Calculated properties

With PBE0@PBE, we obtain for trigonal GaBAl₂N₄ [No. 156] a computed smallest direct gap of 5.351 eV.
Calculations on triclinic Ga₆As₃PSb₂ [No. 1] (under biaxial strain of -1.5% in the (001) plane) with WC yield a computed smallest direct gap of 0.381 eV.